Simulation summary

According to r2SCAN on HSE06 geometries, Mg on Hf's site next to interstitial H in monoclinic HfO2 [P21/c] (charge 0, spin 1/2, about C1 symmetry, nucleus: O with 3 Hf at 2.08 to 2.15 Å and 1 O at 2.34 Å, 2.34 Å from the atom with the most spin) (remark: this charge is never the stable one) has a quadrupole coupling eQVzz/h of ¹⁷O of -3.71 MHz and a net spin on the atom (in its Voronoi cell) of 0.253 electrons.

At the DD-PBE0 on HSE06 geometries level, the fluorine–arsenic complex (F_O–As_Si) in α-quartz SiO2 (charge +1, spin 1/2, about C1 symmetry, nucleus: O with 2 Si at 1.64 Å, 2.59 Å from the atom with the most spin) (remark: this charge is never the stable one; the sign means little, as η is near 1) shows a quadrupole coupling eQVzz/h of ¹⁷O of -4.83 MHz.